compound & symmetry & method & formation energy [eV/atom] \\
\hline
La2Ir3Al & R-3m, #166 & DFT-PBE & -0.79 \\